Within harmonic transition-state theory on optB88-vdW//rev-vdW-DF2, the reaction Rh(MeCp)(chd)* → Rh(cyclo[CH2CHCHCHCHCH])(MeCp)* + H* on Rh(211) (chd: 1,3-cyclohexadiene) (remark: the same calculation in rev-vdW-DF2 missed its lab check on barriers; an adsorbate's ring lies on the surface, and has nearly left its metal; DFT didn't follow the whole path) is found to have a log10 of the forward rate constant in s⁻¹ (200 °C) of 12.3, a log10 of the forward rate constant in s⁻¹ (300 °C) of 12.4 and a log10 of the forward rate constant in s⁻¹ (400 °C) of 12.5.

Within harmonic transition-state theory on optB88-vdW//rev-vdW-DF2, Ru(C₂H₅)Cl₃* dissociation into RuCl₃* and C₂H₅* on the Al/Ru-terminated RuAl(110) surface (remark: the same calculation in rev-vdW-DF2 missed its lab check on barriers; further bonds break past the saddle) is found to have a log10 of the forward rate constant in s⁻¹ (200 °C) of 6.9, a log10 of the forward rate constant in s⁻¹ (300 °C) of 8.0, a log10 of the forward rate constant in s⁻¹ (400 °C) of 8.7 and a log10 of the backward rate constant in s⁻¹ (300 °C, per site at unit coverages) of 11.8.

the reaction HF* → F* + H* on Ru(0001) precovered with 11.8 F per nm² (1.02 nm² cell) was studied in harmonic transition-state theory on RPBE//rev-vdW-DF2 (remark: an adsorbed state may be short-lived), where its log10 of the forward rate constant in s⁻¹ (200 °C) equals -4.6, its log10 of the forward rate constant in s⁻¹ (300 °C) equals -1.4 and its log10 of the forward rate constant in s⁻¹ (400 °C) equals 0.8.

the reaction SiHCl3* → SiCl3* + H* on Si-terminated CoSi2(111) precovered with 3.6 CO per nm² (1.12 nm² cell) was studied in harmonic transition-state theory on rev-vdW-DF2 (remark: this method missed its lab check on clean surfaces' barriers; may be too fast, as any rise to the separated fragments isn't counted), where its log10 of the forward rate constant in s⁻¹ (200 °C) equals 3.7, its log10 of the forward rate constant in s⁻¹ (300 °C) equals 5.2, its log10 of the forward rate constant in s⁻¹ (400 °C) equals 6.3 and its log10 of the reaction probability per collision from the gas (300 °C, if the layer doesn't block it) equals -7.1.

the reaction Zr(CH3C(CH2)CH3)CpCl2* → ZrCpCl2* + CH3C(CH2)CH3* on Al-terminated D023-ZrAl3(110) was studied in harmonic transition-state theory on rev-vdW-DF2 (remark: this method missed its lab check on barriers; a bond is so stretched that an adsorbate may be little more than its pieces), where its log10 of the forward rate constant in s⁻¹ (200 °C) equals 10.0, its log10 of the forward rate constant in s⁻¹ (300 °C) equals 10.5 and its log10 of the forward rate constant in s⁻¹ (400 °C) equals 10.9.

Within harmonic transition-state theory on rev-vdW-DF2, *CH₃CH → *CH₂CH + *H over Ir(100) (remark: this method missed its lab check on barriers) is found to have a log10 of the forward rate constant in s⁻¹ (200 °C) of 7.7, a log10 of the forward rate constant in s⁻¹ (300 °C) of 8.6, a log10 of the forward rate constant in s⁻¹ (400 °C) of 9.2 and a log10 of the backward rate constant in s⁻¹ (300 °C, per site at unit coverages) of 3.0.

Within harmonic transition-state theory on rev-vdW-DF2, the reaction Si3H8* + Cl* → SiH3SiH2SiH2* + HCl* on Ni-terminated δ-Ni2Si(100) (axes b < a < c) precovered with 5.7 Cl per nm² (1.05 nm² cell) (remark: this method missed its lab check on clean surfaces' barriers; an adsorbed state may be short-lived; it may split as it lands; the barrier may be too high, as the path starts above the reactants' lowest state; the layer rearranges into a higher form than its reference, and a lower one may exist; close to its periodic image, so may depend on the cell's size) is found to have a log10 of the forward rate constant in s⁻¹ (200 °C, per site at unit coverages) of -4.1, a log10 of the forward rate constant in s⁻¹ (300 °C, per site at unit coverages) of -1.2 and a log10 of the forward rate constant in s⁻¹ (400 °C, per site at unit coverages) of 0.8.

the SiH₂Cl₂* → SiHCl₂* + H* step on Ni/Si-terminated NiSi(111) carrying 1.3 preadsorbed N,N'-diisopropylacetamidinate (iPr-amd) ligands per nm² (1.54 nm² cell, iPr-amd: N,N'-diisopropylacetamidinate) was studied in harmonic transition-state theory on r²SCAN+rVV10//rev-vdW-DF2 (remark: the same calculation in rev-vdW-DF2 missed its lab check on clean surfaces' barriers; the saddle is mainly another motion than the bond's breaking), where its log10 of the forward rate constant in s⁻¹ (200 °C) equals 9.8, its log10 of the forward rate constant in s⁻¹ (300 °C) equals 10.1, its log10 of the forward rate constant in s⁻¹ (400 °C) equals 10.3, its log10 of the backward rate constant in s⁻¹ (300 °C, per site at unit coverages) equals -0.5 and its log10 of the reaction probability per collision from the gas (300 °C, if the layer doesn't block it) equals -1.3.

the reaction TaCpN* + H* → TaN* + CpH* on N-terminated ε-TaN(10-11) was studied in harmonic transition-state theory on optB88-vdW//rev-vdW-DF2 (remark: the same calculation in rev-vdW-DF2 missed its lab check on barriers; the saddle is only one stage's, and another may be higher; DFT didn't follow the whole path), where its log10 of the forward rate constant in s⁻¹ (200 °C, per site at unit coverages) equals -19.4, its log10 of the forward rate constant in s⁻¹ (300 °C, per site at unit coverages) equals -13.8, its log10 of the forward rate constant in s⁻¹ (400 °C, per site at unit coverages) equals -9.9 and its log10 of the backward rate constant in s⁻¹ (300 °C, per site at unit coverages) equals -0.7.

CCCHCHCC* dissociation into CHCHCC* and C2* on the Si/Ti-terminated Ti₅Si₃(0001) surface was studied in harmonic transition-state theory on RPBE//rev-vdW-DF2 (remark: the program warned about an electronic state), where its log10 of the forward rate constant in s⁻¹ (200 °C) equals 0.6, its log10 of the forward rate constant in s⁻¹ (300 °C) equals 2.8 and its log10 of the forward rate constant in s⁻¹ (400 °C) equals 4.3.

the reaction HCOOH* → HCO* + OH* on Mo(110) precovered with 7.1 CO per nm² (1.12 nm² cell) was studied in harmonic transition-state theory on r²SCAN+rVV10//rev-vdW-DF2 (remark: the same calculation in rev-vdW-DF2 missed its lab check on clean surfaces' barriers), where its log10 of the forward rate constant in s⁻¹ (200 °C) equals 7.7, its log10 of the forward rate constant in s⁻¹ (300 °C) equals 8.7 and its log10 of the forward rate constant in s⁻¹ (400 °C) equals 9.5.

Within harmonic transition-state theory on rev-vdW-DF2, the reaction SiH3N(CH3)2* → N(CH3)2* + SiH3* on Si-terminated TaSi2(10-12) precovered with 15.7 F per nm² (1.53 nm² cell) (remark: this method missed its lab check on clean surfaces' barriers; the surface itself rearranges; the layer rearranges into a lower form than its reference; it may split as it lands; the layer has a lower arrangement that the search missed; the barrier may be too high, as the path starts above the reactants' lowest state; counts from the reactant's rearranged layer; the top may be too high, as its layer is in a higher form than the reactant's; the search may have missed a lower arrangement of the layer; may include a further rebuilding of the surface; only an estimate, as no saddle converged; may be too fast, as any rise to the separated fragments isn't counted) is found to have a log10 of the forward rate constant in s⁻¹ (200 °C) of -10.1, a log10 of the forward rate constant in s⁻¹ (300 °C) of -6.4 and a log10 of the forward rate constant in s⁻¹ (400 °C) of -3.7.

Within harmonic transition-state theory on rev-vdW-DF2, SiCl(CH₃)₃* → SiCl(CH₃)₂* + CH₃* on Cu(111) (remark: this method missed its lab check on barriers; a lower path, on which other bonds change too, may exist; only an estimate, as no saddle converged) is found to have a log10 of the forward rate constant in s⁻¹ (200 °C) of -3.8, a log10 of the forward rate constant in s⁻¹ (300 °C) of -1.2, a log10 of the forward rate constant in s⁻¹ (400 °C) of 0.7, a log10 of the backward rate constant in s⁻¹ (300 °C, per site at unit coverages) of 3.6 and a log10 of the reaction probability per collision from the gas (300 °C) of -13.3.

Hf(HI)NI₂* dissociation into HfNI₂* and HI* on the Hf/N-terminated HfN(100) surface was studied in harmonic transition-state theory on RPBE//rev-vdW-DF2 (remark: freeing the products takes more than this barrier; a reactant or product has no intact minimum), where its log10 of the forward rate constant in s⁻¹ (200 °C) equals 11.0, its log10 of the forward rate constant in s⁻¹ (300 °C) equals 11.3 and its log10 of the forward rate constant in s⁻¹ (400 °C) equals 11.5.

the reaction Mo(NH3)P(PF3)3* → MoP(PF3)3* + NH3* on Mo/N-terminated β-Mo2N(001) was studied in harmonic transition-state theory on r²SCAN+rVV10//rev-vdW-DF2 (remark: the same calculation in rev-vdW-DF2 missed its lab check on barriers), where its log10 of the forward rate constant in s⁻¹ (200 °C) equals 12.2, its log10 of the forward rate constant in s⁻¹ (300 °C) equals 12.5 and its log10 of the forward rate constant in s⁻¹ (400 °C) equals 12.6.

the reaction SiF3CH3* → CH3* + SiF3* on Si-terminated ZrSi2(021) (axes c < a < b) was studied in harmonic transition-state theory on rev-vdW-DF2 (remark: this method missed its lab check on barriers), where its log10 of the forward rate constant in s⁻¹ (200 °C) equals -4.0, its log10 of the forward rate constant in s⁻¹ (300 °C) equals -1.3, its log10 of the forward rate constant in s⁻¹ (400 °C) equals 0.5, its log10 of the backward rate constant in s⁻¹ (300 °C, per site at unit coverages) equals -8.5 and its log10 of the reaction probability per collision from the gas (300 °C) equals -14.6.